crystal & symmetry & theory & result \\
\hline
Pt4PdNi & P4/mmm & DFT (r2SCAN) & mean Bader basin volume (Ni) 9.6 Å³; mean Bader basin volume (Pd) 13.9 Å³; mean Bader basin volume (Pt) 15.9 Å³ \\
Ni9Sb2As & P4/mmm & DFT (r2SCAN) & mean Bader basin volume (Ni) 11.0 Å³; mean Bader basin volume (Sb) 16.1 Å³; mean Bader basin volume (As) 14.3 Å³ \\
LaPd6Si4 & P-6m2 & DFT (r2SCAN) & mean Bader basin volume (La) 19.9 Å³; mean Bader basin volume (Pd) 17.0 Å³; mean Bader basin volume (Si) 12.9 Å³ \\
Sc2OsGa & P4/mmm & DFT (r2SCAN) & mean Bader basin volume (Sc) 10.5 Å³; mean Bader basin volume (Os) 25.9 Å³; mean Bader basin volume (Ga) 23.4 Å³ \\
Ir2Sr3Sb4 & C2/m & r2SCAN+rVV10 & mean Bader basin volume (Sr) 19.7 Å³; mean Bader basin volume (Ir) 25.3 Å³; mean Bader basin volume (Sb) 33.1 Å³ \\
Ga4Ir2RuCa & R-3m & DFT (r2SCAN) & mean Bader basin volume (Ca) 14.1 Å³; mean Bader basin volume (Ru) 15.6 Å³; mean Bader basin volume (Ir) 23.8 Å³; mean Bader basin volume (Ga) 14.1 Å³ \\
Ag4BaTe3 & P4/mmm & r2SCAN+rVV10 & mean Bader basin volume (Ag) 21.3 Å³; mean Bader basin volume (Ba) 28.9 Å³; mean Bader basin volume (Te) 34.3 Å³ \\
CdNiPuO6 & C2/c & r2SCAN+U & mean Bader basin volume (Cd) 14.2 Å³; mean Bader basin volume (Ni) 7.7 Å³; mean Bader basin volume (Pu) 13.1 Å³; mean Bader basin volume (O) 13.0 Å³ \\
Zn4PtSc5 & P4/mmm & DFT (r2SCAN) & mean Bader basin volume (Sc) 11.8 Å³; mean Bader basin volume (Pt) 27.2 Å³; mean Bader basin volume (Zn) 24.2 Å³ \\
C20H14MnO10 & P-1 & r2SCAN+rVV10 & mean Bader basin volume (Mn) 9.9 Å³; mean Bader basin volume (H) 4.8 Å³; mean Bader basin volume (C) 9.1 Å³; mean Bader basin volume (O) 16.1 Å³ \\
InBa & I4/mmm & DFT (r2SCAN) & mean Bader basin volume (Ba) 31.7 Å³; mean Bader basin volume (In) 43.4 Å³ \\
TaCr2O6 & P-31m & r2SCAN+U & mean Bader basin volume (Cr) 7.0 Å³; mean Bader basin volume (Ta) 9.1 Å³; mean Bader basin volume (O) 11.3 Å³ \\
CrMo5Nb6 & Immm & DFT (r2SCAN) & mean Bader basin volume (Nb) 15.3 Å³; mean Bader basin volume (Mo) 18.5 Å³; mean Bader basin volume (Cr) 14.5 Å³ \\
ZrNi2Si & P63/mmc & DFT (r2SCAN) & mean Bader basin volume (Ni) 13.7 Å³; mean Bader basin volume (Zr) 12.9 Å³; mean Bader basin volume (Si) 14.5 Å³ \\
Bi4In2Sr3 & Pnnm & r2SCAN+rVV10 & mean Bader basin volume (Sr) 21.6 Å³; mean Bader basin volume (In) 29.1 Å³; mean Bader basin volume (Bi) 49.3 Å³ \\
Zn6AuPd & P4/mmm & DFT (r2SCAN) & mean Bader basin volume (Pd) 17.7 Å³; mean Bader basin volume (Au) 20.6 Å³; mean Bader basin volume (Zn) 12.7 Å³ \\